When MgTi2Ta [Cmmm] is calculated with r²SCAN+SOC, the electronic density of states near the Fermi level (within about 0.2 eV) is 1.160 states/eV per atom and the mean Fermi speed is 2.387 10⁵ m/s. We ran HSE06+D3(BJ) on ditin trioxide [C2/m] (+2% biaxial strain in (001), no Poisson relaxation) (remark: without LO-TO splitting) and found that its highest phonon wavenumber at q = 0 (without LO–TO splitting) is 690 1/cm. We ran MACE-MPA-0+D3(BJ) (machine-learned potential) on Zn5OSe4 [I-4m2] and found that its elastic stiffness coefficient c44 is 36.54 GPa, its Hill-averaged Poisson ratio is 0.342, its longitudinal wave velocity of the polycrystalline aggregate is 4.380 km s⁻¹, its S-wave velocity of the polycrystalline material is 2.148 km s⁻¹ and its θ_D^el is 264.0 K. We ran GAM on Al2NP [P3m1] (under biaxial strain of +1.6% in the (11-20) plane) (remark: without LO-TO splitting) and found that its highest phonon wavenumber at q = 0 (without LO–TO splitting) is 602 1/cm.